Calculations on the point defect Mn(Ir) in Ir-Ni-Ga compound Ir2NiGa (#225) (site fraction 1/16) with PBEsol+DMFT yield a largest lasting moment of a d shell in the paramagnet of 3.488 μB and a largest instantaneous moment of a d shell of 3.656 μB.